First-principles data

1. amorphous InGaZnO4 (cooled at 3 K/ps), O atom (neighbours Ga at 1.77 Å (which has 4 O), Zn at 1.94 Å (4 O), In at 2.15 Å (5 O); 1.8 Å from the defect) at an O vacancy (charge +2; the missing O was bonded to 1 In, 1 Ga and 1 Zn; nearest metals Ga at 2.2 Å, In at 2.3 Å, Zn at 2.3 Å, Zn at 2.7 Å and Zn at 3.2 Å): r2SCAN ΔSCF (remark: not checked against measurements; a learned potential made the glass; without the cell's charged background, about 0.2 eV higher per unit of positive charge) ΔBE(O 1s) relative to the O mean in the defect-free film 0.41 eV